Simulation summary

WO<sub>2</sub> (P4<sub>2</sub>/mnm, No. 136), constrained to the SnO<sub>2</sub> lattice by r²SCAN (remark: without LO-TO splitting) → highest phonon wavenumber at q = 0 (without LO–TO splitting) 596 cm-1
KRbCd<sub>2</sub>O<sub>3</sub> (R-3m, No. 166) by PBE (remark: without LO-TO splitting) → highest phonon wavenumber at q = 0 (without LO–TO splitting) 657 cm-1
GaSbTe3 (R3m) by PBE+D3(BJ) → mean atomic volume 28.6 Å³ per atom
RuPt<sub>2</sub>NiSi<sub>2</sub> (R-3m, No. 166) by LDA → ΔE<sub>f</sub> -0.09 eV per atom
TiVMnFe (P4mm), at 2.5 GPa by PBEsol → ΔV/V -1.044 %
TiNiSi (F-43m, No. 216) by MACE-MPA-0+D3(BJ) (machine-learned potential) → longitudinal acoustic velocity (polycrystalline average) 6.970 km/s, polycrystalline transverse sound velocity 3.751 km/s, Debye temperature Θ<sub>D</sub> from the average sound velocity 518.6 K
Nb<sub>2</sub>CN (C2/m, No. 12), +4.5% strain applied along the [100] axis by r²SCAN → mean atomic volume 11.3 Å³ per atom
ordered Mg<sub>0.25</sub>Cd<sub>0.25</sub>Zn<sub>0.5</sub>S (Pm, No. 6) by PET-MAD-S 1.6 (machine-learned potential) → lowest ω<sub>opt</sub>(Γ) (< 0 if imaginary) 57.98 cm-1
ordered NiGe<sub>0.625</sub>Si<sub>0.375</sub> (Pm, No. 6), sheared by +4.5% between the [100] and [010] axes by r²SCAN → calculated band-gap energy 0.00 eV
In<sub>5</sub>NAs<sub>4</sub> (R3m, No. 160), sheared by +6.75% between the [0001] and [1-100] axes by LAK → electronic DOS in a window of about ±0.2 eV centered on the Fermi energy 0.055 states/eV per atom
Nb<sub>6</sub>AsP<sub>5</sub> (Cm, No. 8) by PBE → distance from arsenic to the closest atom in its first coordination shell 2.604 Å, longest As bond length in the first coordination shell 2.613 Å
ordered Sn<sub>0.5</sub>Ge<sub>0.5</sub>Se<sub>0.75</sub>Te<sub>0.25</sub> (Pm, No. 6) by PBE+rVV10L → calculated band-gap energy 0.41 eV